* macedonite (O3PbTi), Ti-site As: r2SCAN with HSE06 band edges (remark: this method missed its lab check on levels) zero phonon line (hole capture at charge -1) 1.58 eV, relaxation energy (hole capture at charge -1) 1.02 eV, mean phonon energy (hole capture at charge -1) 71 meV, lower bound on the Huang Rhys factor (hole capture at charge -1) 14.2, classical barrier to nonradiative capture (hole capture at charge -1) 0.08 eV
* AlSb, Al-site Na: DFT-HSE06 (remark: may be too deep) zero phonon line (electron capture at charge -1) 1.04 eV, relaxation energy (electron capture at charge -1) 0.22 eV, mean phonon energy (electron capture at charge -1) 24 meV, classical barrier to nonradiative capture (electron capture at charge -1) 0.77 eV, emission peak if radiative (electron capture at charge -1) 0.82 eV, emission width at 300 K (electron capture at charge -1) 0.26 eV
* 4H-CSi, C-site Na, on the 2b site with 4 Si neighbours at a mean 1.88 Å: DFT-HSE06 zero phonon line (hole capture at charge +1) 1.58 eV, relaxation energy (hole capture at charge +1) 0.42 eV, mean phonon energy (hole capture at charge +1) 57 meV, classical barrier to nonradiative capture (hole capture at charge +1) 0.79 eV, emission peak if radiative (hole capture at charge +1) 1.16 eV, emission width at 300 K (hole capture at charge +1) 0.41 eV
* Si2ON2 [Cmc21], Ag on Si's site: r2SCAN with HSE06 band edges zero phonon line (electron capture at charge -1) 3.57 eV, relaxation energy (electron capture at charge -1) 0.61 eV, mean phonon energy (electron capture at charge -1) 101 meV, lower bound on the Huang Rhys factor (electron capture at charge -1) 6.0, classical barrier to nonradiative capture (electron capture at charge -1) 3.63 eV, emission width at 300 K (electron capture at charge -1) 0.59 eV
* InAl7N8 [Cm], Y on In's site, an ordered alloy: DFT-HSE06 zero phonon line (electron capture at charge +1) 4.27 eV, relaxation energy (electron capture at charge +1) 0.74 eV, mean phonon energy (electron capture at charge +1) 70 meV, lower bound on the Huang Rhys factor (electron capture at charge +1) 10.6, classical barrier to nonradiative capture (electron capture at charge +1) 4.22 eV, emission peak if radiative (electron capture at charge +1) 3.53 eV
* monoclinic As2Se3 [P21/c], Sb on Se's site, on the 4e site with 2 As neighbours at a mean 2.45 Å: DD-RSH-CAM (remark: this method missed its lab check on levels) zero phonon line (hole capture at charge -1) 1.13 eV, relaxation energy (hole capture at charge -1) 0.14 eV, mean phonon energy (hole capture at charge -1) 20 meV, lower bound on the Huang Rhys factor (hole capture at charge -1) 7.2, classical barrier to nonradiative capture (hole capture at charge -1) 1.71 eV, emission peak if radiative (hole capture at charge -1) 0.99 eV
* rhombohedral FOY [R-3m], interstitial Mo atom: DFT-HSE06 (remark: a lower state may be missing; this method missed its lab check on levels) zero phonon line (hole capture at charge +1) 4.15 eV, relaxation energy (hole capture at charge +1) 1.24 eV, mean phonon energy (hole capture at charge +1) 48 meV, lower bound on the Huang Rhys factor (hole capture at charge +1) 25.8, classical barrier to nonradiative capture (hole capture at charge +1) 1.70 eV, emission peak if radiative (hole capture at charge +1) 2.91 eV
* rhombohedral BaTiO3 [R3m], Cu on Ti's site: DD-RSH-CAM (remark: this method missed its lab check on levels) zero phonon line (electron capture at charge -1) 4.33 eV, relaxation energy (electron capture at charge -1) 1.33 eV, mean phonon energy (electron capture at charge -1) 76 meV, lower bound on the Huang Rhys factor (electron capture at charge -1) 17.5, classical barrier to nonradiative capture (electron capture at charge -1) 1.70 eV, emission peak if radiative (electron capture at charge -1) 3.00 eV
* YAl3N4 [Cm], Zn on Al's site, an ordered alloy, on the 2a site with 4 N neighbours at a mean 1.96 Å: DD-RSH-CAM (remark: this method missed its lab check on levels) zero phonon line (electron capture at charge 0) 3.10 eV, relaxation energy (electron capture at charge 0) 0.74 eV, mean phonon energy (electron capture at charge 0) 64 meV, lower bound on the Huang Rhys factor (electron capture at charge 0) 11.5, classical barrier to nonradiative capture (electron capture at charge 0) 1.89 eV, emission peak if radiative (electron capture at charge 0) 2.36 eV
* rutile SnO2 [P42/mnm], interstitial Cl: DD-RSH-CAM (remark: a lower state may be missing; a charge may not be stable; this method missed its lab check on levels) zero phonon line (hole capture at charge -1) 3.54 eV, relaxation energy (hole capture at charge -1) 1.80 eV, mean phonon energy (hole capture at charge -1) 39 meV, lower bound on the Huang Rhys factor (hole capture at charge -1) 45.9, classical barrier to nonradiative capture (hole capture at charge -1) 0.43 eV, emission peak if radiative (hole capture at charge -1) 1.75 eV
* zincblende GeSi, interstitial N atom: DD-RSH-CAM (remark: a lower state may be missing; this method missed its lab check on levels) zero phonon line (hole capture at charge -1) 0.59 eV, relaxation energy (hole capture at charge -1) 0.27 eV, mean phonon energy (hole capture at charge -1) 34 meV, lower bound on the Huang Rhys factor (hole capture at charge -1) 7.8, classical barrier to nonradiative capture (hole capture at charge -1) 0.10 eV, emission peak if radiative (hole capture at charge -1) 0.33 eV
* cubic diamond (C), substitutional S dopant: r2SCAN with HSE06 band edges (remark: an unsure finite-size correction) zero phonon line (electron capture at charge +2) 2.75 eV, relaxation energy (electron capture at charge +2) 0.36 eV, mean phonon energy (electron capture at charge +2) 101 meV, lower bound on the Huang Rhys factor (electron capture at charge +2) 3.6, classical barrier to nonradiative capture (electron capture at charge +2) 3.95 eV, emission width at 300 K (electron capture at charge +2) 0.46 eV
* Si, substitutional O dopant: r2SCAN with HSE06 band edges (remark: a less sure level) zero phonon line (hole capture at charge -1) 0.89 eV, relaxation energy (hole capture at charge -1) 0.17 eV, mean phonon energy (hole capture at charge -1) 28 meV, classical barrier to nonradiative capture (hole capture at charge -1) 0.79 eV, emission width at 300 K (hole capture at charge -1) 0.23 eV
* 2H-S2W, W-site Au: r2SCAN+rVV10 with HSE06 band edges zero phonon line (electron capture at charge 0) 0.97 eV
* AlN, interstitial Ti atom: DFT-HSE06 (remark: a lower state may be missing; this method missed its lab check on levels) zero phonon line (electron capture at charge +3) 3.37 eV, relaxation energy (electron capture at charge +3) 0.84 eV, mean phonon energy (electron capture at charge +3) 90 meV, lower bound on the Huang Rhys factor (electron capture at charge +3) 9.3, classical barrier to nonradiative capture (electron capture at charge +3) 1.89 eV, emission peak if radiative (electron capture at charge +3) 2.52 eV
* γ-InSe, interstitial Mo atom: DD-RSH-CAM (remark: a lower state may be missing; this method missed its lab check on levels) zero phonon line (hole capture at charge +1) 0.86 eV, relaxation energy (hole capture at charge +1) 0.22 eV, mean phonon energy (hole capture at charge +1) 18 meV, lower bound on the Huang Rhys factor (hole capture at charge +1) 11.9, classical barrier to nonradiative capture (hole capture at charge +1) 0.48 eV, emission peak if radiative (hole capture at charge +1) 0.64 eV
* α-quartz O2Si [P3221], Si-site Ir: DD-RSH-CAM zero phonon line (hole capture at charge -1) 6.04 eV, relaxation energy (hole capture at charge -1) 1.05 eV, mean phonon energy (hole capture at charge -1) 115 meV, lower bound on the Huang Rhys factor (hole capture at charge -1) 9.1, classical barrier to nonradiative capture (hole capture at charge -1) 5.94 eV, emission peak if radiative (hole capture at charge -1) 4.99 eV
* CN4Si2 [Aea2], interstitial Mg atom: DFT-HSE06 (remark: a lower state may be missing; the carriers may be the host's own; a charge may not be stable; this method missed its lab check on levels) zero phonon line (hole capture at charge +1) 3.17 eV, relaxation energy (hole capture at charge +1) 2.22 eV, mean phonon energy (hole capture at charge +1) 104 meV, lower bound on the Huang Rhys factor (hole capture at charge +1) 21.2, classical barrier to nonradiative capture (hole capture at charge +1) 0.10 eV
* ferroelectric LiNbO3, Nb-site Hf: r2SCAN with HSE06 band edges + a polaron self-interaction correction (remark: this method missed its lab check on levels) zero phonon line (electron capture at charge 0) 3.95 eV, relaxation energy (electron capture at charge 0) 1.31 eV, mean phonon energy (electron capture at charge 0) 55 meV, lower bound on the Huang Rhys factor (electron capture at charge 0) 23.9, classical barrier to nonradiative capture (electron capture at charge 0) 1.34 eV, emission width at 300 K (electron capture at charge 0) 0.71 eV
* beta-Si3N4 [P63/m], interstitial Ag: DFT-HSE06 (remark: a lower state may be missing; a charge may not be stable; this method missed its lab check on levels) zero phonon line (hole capture at charge 0) 4.49 eV, relaxation energy (hole capture at charge 0) 0.84 eV, mean phonon energy (hole capture at charge 0) 77 meV, lower bound on the Huang Rhys factor (hole capture at charge 0) 10.9, classical barrier to nonradiative capture (hole capture at charge 0) 3.99 eV, emission peak if radiative (hole capture at charge 0) 3.66 eV
* Al7GaN8 [Cm], Al-site Hf, an ordered alloy, on the 4b site with 4 N neighbours at a mean 1.89 Å: DFT-HSE06 (remark: a lower state may be missing; this method missed its lab check on levels) zero phonon line (hole capture at charge 0) 4.75 eV, relaxation energy (hole capture at charge 0) 1.06 eV, mean phonon energy (hole capture at charge 0) 73 meV, lower bound on the Huang Rhys factor (hole capture at charge 0) 14.7, classical barrier to nonradiative capture (hole capture at charge 0) 3.19 eV, emission peak if radiative (hole capture at charge 0) 3.69 eV
* h-BN, B-site P: r2SCAN+rVV10 with HSE06 band edges zero phonon line (electron capture at charge +1) 3.83 eV, relaxation energy (electron capture at charge +1) 1.05 eV, mean phonon energy (electron capture at charge +1) 99 meV, lower bound on the Huang Rhys factor (electron capture at charge +1) 10.6, classical barrier to nonradiative capture (electron capture at charge +1) 1.86 eV, emission width at 300 K (electron capture at charge +1) 0.77 eV
* 2H-MoS2 [P63/mmc], S-site Sn: r2SCAN+rVV10 with HSE06 band edges zero phonon line (electron capture at charge 0) 0.79 eV, relaxation energy (electron capture at charge 0) 0.13 eV, mean phonon energy (electron capture at charge 0) 24 meV, lower bound on the Huang Rhys factor (electron capture at charge 0) 5.5, classical barrier to nonradiative capture (electron capture at charge 0) 0.80 eV, emission width at 300 K (electron capture at charge 0) 0.20 eV
* TeZn, Te-site Sn: DD-RSH-CAM zero phonon line (electron capture at charge 0) 1.60 eV, relaxation energy (electron capture at charge 0) 0.35 eV, mean phonon energy (electron capture at charge 0) 18 meV, lower bound on the Huang Rhys factor (electron capture at charge 0) 19.4, classical barrier to nonradiative capture (electron capture at charge 0) 1.12 eV, emission peak if radiative (electron capture at charge 0) 1.25 eV